| Crystal | Symmetry | Theory | Bulk modulus K [GPa] |
|---|---|---|---|
| CaAg2In | Fm-3m, No. 225 | r2SCAN meta-GGA | 62 |
| W11Ru4 | P4_2/mnm, No. 136 | r2SCAN meta-GGA | 323 |